DFT results

crystal  system  functional  remark  result
elementary step cyclo[C(CH2CH3)(SiH)CHCHCHCH]* → cyclo[C(CH2CH3)(Si)CHCHCHCH]* + H* on the Ni/Si-terminated NiSi(111) surface  -  optB88-vdW//rev-vdW-DF2  not checked against measurements; the surface itself rearranges  reaction energy for separately adsorbed reactants and products -0.44 eV
the reaction TiCl4* + SiCl3* → TiCl3* + SiCl4* on Si-terminated TiSi(210) (axes b < c < a)  -  r2SCAN+rVV10//rev-vdW-DF2  this method puts whole depositions too far uphill  reaction energy for separately adsorbed reactants and products 1.41 eV
dissociation of adsorbed SiCl3OH into adsorbed SiCl3 and OH on the Si-terminated (112) surface of tetragonal MoSi2  -  optB88-vdW//rev-vdW-DF2  not checked against measurements  reaction energy for separately adsorbed reactants and products -1.03 eV
the reaction HCO* → CH* + O* on Al-terminated Al3Ti(110)  -  optB88-vdW//rev-vdW-DF2  not checked against measurements  reaction energy for separately adsorbed reactants and products -2.09 eV
elementary step BHBr2* + * → BHBr* + Br* on Mo(321)  -  rev-vdW-DF2  not checked against measurements  reaction energy for separately adsorbed reactants and products -1.12 eV
the reaction Ir(CH2CHCH2)3* + O* → Ir(CH2CHCH2)2(CH2CCH2)* + OH* on Ir(211)  -  rev-vdW-DF2  this method puts whole depositions too far uphill  reaction energy for separately adsorbed reactants and products -0.57 eV
elementary step CH3CH2CH3* + * → CH3CH2CH2* + H* on Rh(211)  -  r2SCAN+rVV10//rev-vdW-DF2  not checked against measurements; the slab's lower magnetic state isn't used  reaction energy for separately adsorbed reactants and products -0.29 eV
MgAl2O4 with an amorphous structure  reaction Mg-O + H2O → Mg-OH + H-O of one molecule with one Mg-O bond, at one 2.14 Å bond picked for a low product, with the attacked Mg bonded to 5 O, and the leaving O to 2 Al and 2 Mg at angles of 106°, 116° and 130° to the bond  r2SCAN on r2SCAN+rVV10 geometries  the same calculation in r2SCAN+rVV10 missed its lab check on reaction energies; a learned potential made the glass; other bonds change too; the search is unsure in glasses with a metal; includes a lasting rearrangement of the glass  ΔrE relative to the infinitely separated molecule and glass, negative if exoergic -0.73 eV
surface reaction SiCl3_ads → SiCl2_ads + Cl_ads on CoSi2(110), Co/Si termination  -  r2SCAN+rVV10//rev-vdW-DF2  not checked against measurements  reaction energy for separately adsorbed reactants and products -0.10 eV
reaction cyclo[CH(SiCl2)CHCHCHCH]* → cyclo[CH(SiCl)CHCHCHCH]* + Cl* on Si-terminated NiSi2(111)  -  RPBE//rev-vdW-DF2  not checked against measurements  reaction energy for separately adsorbed reactants and products 0.04 eV
reaction Al(CH3CH(CH2)CH3)3Cl* + Cu* → Al(CH3CH(CH2)CH3)2Cl* + Cu(CH3CH(CH2)CH3)* on Al-terminated θ-CuAl2(001)  -  r2SCAN+rVV10//rev-vdW-DF2  this method puts whole depositions too far uphill; the surface itself rearranges  reaction energy for separately adsorbed reactants and products -0.30 eV
the reaction CCCHCHCHCHCHO* → CCCHCHCHCHCO* + H* on Cu(111)  -  rev-vdW-DF2  not checked against measurements  reaction energy for separately adsorbed reactants and products 0.60 eV
otherwise clean silicon (001)-(2×1) surface whose top atomic layer is germanium  reaction SiH2CH3* → SiH(CH3)* + H* (decomposition of an adsorbed fragment; the group's H moves to a surface Ge atom that is three or more bonds from its site, and its Si atom bonds to a surface Ge atom that is two bonds from its site) at the two atoms of one dimer (Ge-SiH2CH3 and Ge-H), surface cell area 2.36 nm²  rev-vdW-DF2//r2SCAN+rVV10  not checked against measurements  E_rxn to the product, at the best site located -0.10 eV
a-SiOCN containing 11 at.% H (Si40O40N18C10H14 cell)  reaction Si-O + H2O → Si-OH + H-O of one molecule with one Si-O bond, avg. over 3 typical bond sites  r2SCAN+rVV10  this method missed its lab check on reaction energies; the glass is a bond-switching model; at some sites the attacked bond doesn't fully break  ΔrE relative to the infinitely separated molecule and glass, negative if exoergic 0.92 eV
reaction CH3C(CH3)CHC(CH3)CH3* → Hdmpd* + H* on Ru(10-15)  Hdmpd: 2,4-dimethyl-1,3-pentadiene  RPBE//rev-vdW-DF2  not checked against measurements  reaction energy for separately adsorbed reactants and products -0.53 eV
methylated a-SiO2 slab modeling SiOCH, bearing 2.8 Si-CH3 groups and 1.4 OH groups per nm²  reaction O-H* + TiCl4 → O-TiCl3* + HCl, 1.45 nm² surface unit cell  optB88-vdW//r2SCAN+rVV10  not checked against measurements; one patch of a glass that a learned potential made; the slab may have a lower form  ΔEr for forming the adsorbed products from the non-interacting reactants -0.70 eV; ΔE_rxn (separated reactants → separated products) -0.29 eV; desorption energy of the gaseous by-product 0.40 eV
amorphous Al2O3 with 7.2×10¹⁴ OH/cm²  reaction C3H7Cl2Si* + H* → C3H8 + Cl2Si* at a full inhibitor layer of trichloro(propyl)silane (bound by Si(nPr)Cl3 + H* → SiC3H7Cl2* + HCl; 2.7 per nm²), 1.11 nm² surface unit cell  r2SCAN+rVV10  this method missed its lab check on layers' densities and losses; one patch of a glass that a learned potential made; the slab has a lower form  reaction energy to the adsorbed products 2.29 eV; ΔE_rxn (separated products) 2.31 eV; desorption energy of the gaseous by-product 0.02 eV
amorphous Si3N4 with 4.3 NH2 and 4.3 NH per nm², carrying the product of N-H* + RuCp2 → N-Ru(C5H5)* + CpH  reaction Ru(C5H5)* + H2 → RuH* + CpH, 1.16 nm² surface unit cell  r2SCAN+rVV10  not checked against measurements; its edge-sharing tetrahedra may be unusually reactive; one patch of a glass that a learned potential made; the reference surface relaxed to a lower form; the slab has a lower form; the surface rearranged as it relaxed  ΔE_rxn (separated reactants → separated products) 2.93 eV
clean AlN(0001) with N adatoms  reaction 2 N (adatoms) → N2(g) (desorption of a group V dimer) at two adatoms in neighbouring hollows (bare N and bare N), not counting the cost of moving one adatom there from the 2×2 pattern, 1.00 nm² cell  RPBE//r2SCAN+rVV10  not checked against measurements  reaction energy ΔEr to the isolated products 2.60 eV
the reaction Rh(CH3CH(CH2)CH3)* → Rh* + CH3CH(CH2)CH3* on Al/Rh-terminated RhAl(110)  -  rev-vdW-DF2  this method puts whole depositions too far uphill  reaction energy for separately adsorbed reactants and products 0.44 eV
amorphous HfO2 with 6.7×10¹⁴ OH/cm²  reaction [C6H13S]* + Hf(NMe2)4 → NMe2* + [C6H13S]Hf(NMe2)3 (Hf(NMe2)4 = tetrakis(dimethylamido)hafnium) at a full inhibitor layer of hexanethiol (bound by HexSH + OH* → C6H13S* + H2O; 4.2 per nm²), 1.19 nm² surface unit cell  r2SCAN+rVV10  not checked against measurements; one patch of a glass that a learned potential made; the separated products may be too high  ΔE_rxn (separated reactants → separated products) 1.87 eV
the reaction (Cp)* → CHCHCHCHCH* on Si-terminated C49-TiSi2(021) (axes a < c < b)  -  rev-vdW-DF2  not checked against measurements  reaction energy for separately adsorbed reactants and products -0.21 eV
reaction Ru(CH3C(O)CC(CH3)O)(acac)2* → Ru(acac)2* + CH3C(O)CC(CH3)O* on Ru/Si-terminated CsCl-type RuSi(110)  acac: acetylacetonate  optB88-vdW//rev-vdW-DF2  this method puts whole depositions too far uphill  reaction energy for separately adsorbed reactants and products -0.27 eV
surface reaction AlBr2I_ads → AlBrI_ads + Br_ads on Al3Sc(111), Al/Sc termination  -  r2SCAN+rVV10//rev-vdW-DF2  this method puts whole depositions too far uphill  reaction energy for separately adsorbed reactants and products -0.09 eV